DFT results

r2SCAN+rVV10 gives ordered K$_{0.5}$Na$_{0.5}$YCl$_4$ (space group P2/m, no. 10) a valence-band hole effective mass at an angle of 2° to the reciprocal axis c* of 9.0 mₑ, a hole effective mass along the b axis of 13 mₑ and a hole effective mass at 2 degrees from the crystallographic a direction of 20 mₑ. r2SCAN+rVV10 gives C12H10BrCuN6 (space group P-1) a hole mass along an axis tilted 14° from [011] of 34 mₑ. r2SCAN predicts that Na$_2$O$_7$Pd$_3$ (space group P$\bar{1}$, no. 2) has a hole mass along an axis tilted 7° from [110] of 8.6 mₑ and a hole mass along an axis tilted 16° from [101] of 32 mₑ. r2SCAN+rVV10 predicts that BrSbSrZn (space group R$\bar{3}$m, no. 166) has a m$_h$ (∥ ab) of 0.40 mₑ. r2SCAN+rVV10 gives Cl$_5$Fr$_2$NbO (space group I4mm, no. 107) a m$_h$ (∥ ab) of 2.9 mₑ and a hole effective mass along c of 3.9 mₑ. r2SCAN+U+rVV10 predicts that Cs2VBr4F2 (space group C2/m) has a hole effective mass along the b axis of 1.0 mₑ, a hole effective mass at 5° from the normal to the bc plane of 4.0 mₑ and a m$_h$ at 5° to [001] of 12 mₑ. r2SCAN+rVV10 predicts that Cs$_2$KSe$_4$U (space group P2/m, no. 10) has a hole effective mass along c of 1.0 mₑ, a hole effective mass along the b axis of 1.1 mₑ and a hole effective mass perpendicular to the bc plane of 2.2 mₑ. r2SCAN+rVV10 gives FrH$_3$K$_2$ (space group P$\bar{3}$m1, no. 164) a m$_h$ (∥ ab) of 1.6 mₑ and a hole effective mass along c of 0.45 mₑ. r2SCAN+rVV10 predicts that Hg2PBrCl (space group C2/m) has a hole effective mass at 14 degrees from the crystallographic a direction of 0.60 mₑ, a hole effective mass along the b axis of 1.1 mₑ and a valence-band hole effective mass at an angle of 14° to the reciprocal axis c* of 1.6 mₑ. r2SCAN predicts that CdCrO4 (space group Cmcm) has a m$_h$* (∥ a) of 1.6 mₑ, a hole effective mass along the b axis of 1.6 mₑ and a hole effective mass along c of 1.7 mₑ. r2SCAN predicts that Cs$_2$O$_6$PtTe (space group P$\bar{3}$m1, no. 164) has a m$_h$ (∥ ab) of 20 mₑ and a hole effective mass along c of 4.1 mₑ. r2SCAN+U+rVV10 predicts that Br$_8$Fe$_2$PdTl (space group Cm, no. 8) has a hole effective mass at 4 degrees from the crystallographic a direction of 1.9 mₑ, a hole effective mass along the b axis of 2.8 mₑ and a valence-band hole effective mass at an angle of 4° to the reciprocal axis c* of 5.0 mₑ. r2SCAN predicts that B$_2$F$_8$InK (space group P$\bar{3}$, no. 147) has a m$_h$ (∥ ab) of 4.1 mₑ. r2SCAN predicts that CdO$_6$SnTl$_2$ (space group R3, no. 146) has a m$_h$ (∥ ab) of 2.9 mₑ and a hole effective mass along c of 5.0 mₑ. r2SCAN gives KN$_7$P$_4$ (space group Pmn2$_1$, no. 31) a hole effective mass along c of 2.1 mₑ, a m$_h$* (∥ a) of 4.6 mₑ and a hole effective mass along the b axis of 13 mₑ. r2SCAN predicts that Cd$_2$InLiS$_4$ (space group I$\bar{4}$2m, no. 121) has a m$_h$ (∥ ab) of 1.0 mₑ and a hole effective mass along c of 1.0 mₑ. r2SCAN+rVV10 gives BrGaGe (space group Cmcm, no. 63) a m$_h$* (∥ a) of 0.057 mₑ, a hole effective mass along c of 2.2 mₑ and a hole effective mass along the b axis of 2.6 mₑ. r2SCAN+U+rVV10 gives Br$_6$MnSr$_2$ (space group P2$_1$/c, no. 14) a valence-band hole effective mass at an angle of 7° to the reciprocal axis c* of 3.3 mₑ and a hole effective mass at 7 degrees from the crystallographic a direction of 25 mₑ. r2SCAN+rVV10 gives CsTlSnSe3 (space group C2/m) a m$_h$* (∥ a) of 0.81 mₑ, a hole effective mass along the b axis of 1.6 mₑ and an out-of-plane hole effective mass (⊥ ab) of 8.2 mₑ. r2SCAN+rVV10 predicts that BrHSeTi (space group R3m, no. 160) has a m$_h$ (∥ ab) of 0.87 mₑ and a hole effective mass along c of 1.3 mₑ. r2SCAN predicts that BaBe$_2$O$_7$Si$_2$ (space group Pmn2$_1$, no. 31) has a hole effective mass along c of 3.6 mₑ, a m$_h$* (∥ a) of 6.9 mₑ and a hole effective mass along the b axis of 17 mₑ. r2SCAN+rVV10 predicts that Br$_6$NpSr (space group R$\bar{3}$, no. 148) has a m$_h$ (∥ ab) of 7.6 mₑ and a hole effective mass along c of 3.0 mₑ. r2SCAN+rVV10 gives C$_5$H$_5$AgClN$_3$O$_3$ (space group P2$_1$2$_1$2, no. 18) a hole effective mass along the b axis of 15 mₑ, a hole effective mass along c of 24 mₑ and a m$_h$* (∥ a) of 36 mₑ. r2SCAN gives Al$_2$LiO$_6$Sb (space group R3, no. 146) a m$_h$ (∥ ab) of 4.1 mₑ and a hole effective mass along c of 4.2 mₑ.